crystal; space group; case; theory; remark; result; measured
NaCaSb; P-62m; -; r2SCAN, of the electrons alone, at long wavelengths; -; "birefringence 0.009; refractive index 2.895"; -
B1 cadmium sulfide; -; -; a calculation of effective masses (r2SCAN on HSE06's structure, without spin-orbit coupling); -; "hole mass in the lightest direction 0.52 mₑ; hole mass in the heaviest direction 0.52 mₑ; holes' distance to the next band at their edge 0.00 eV; electrons' least distance to the next band, among the states near their edge 5.00 eV; least vertical distance from the holes' band to the next, near its edge, in r2SCAN 0.00 eV"; CdS (P63mc): hole mass = 0.8 m_e (300 K)
Ga2BAs2O8(AsO4); C2; gap: G0W0; the Bethe-Salpeter equation (on r2SCAN's bands); -; "binding energy of the lowest singlet exciton by the Bethe-Salpeter equation 0.812 eV; height of the first bright exciton above the lowest singlet 469 meV; separation of the lowest singlet from the first that isn't dark 0.000 meV; height of the lowest singlet exciton above the lowest triplet 336.3 meV"; -
Li5NBr2; Immm; -; DFT (r2SCAN); -; volume 17.2 Å³ per atom; -
NaNdS2; R-3m; -; DFT (r2SCAN); 4f moments left out; net moment 0.00 μB per atom; -
La2YAlC; P4/mmm; -; DFT (r2SCAN); -; "density 5.02 g/cm³; energy above competing phases 61 meV/atom; cohesive energy 4.97 eV/atom; states at Fermi level 0.42 per eV per atom"; -
sodium dithiophosphate; Cm; -; r2SCAN+rVV10; -; energy of formation -1.72 eV per atom; -
NaBiO2; C2/c; -; r2SCAN+rVV10; -; computed band gap 1.40 eV; -